Calculated properties

Calculations on NaAs (space group P2_1/c) with r²SCAN yield a theoretical Kane energy EP of the lowest direct interband transition of 0.78 eV.